An In atom (bonded to 6 O at 2.08 to 2.37 Å) in amorphous oxide with a metal composition of In:Ga:Zn = 3:1:2 (quenched sample no. 2, free of defects) was studied in HSE06 on r2SCAN geometries (remark: such values missed their lab check, which had only other elements; a learned potential made the glass), where its nuclear quadrupole interaction constant C_Q(¹¹⁵In) equals 185 MHz.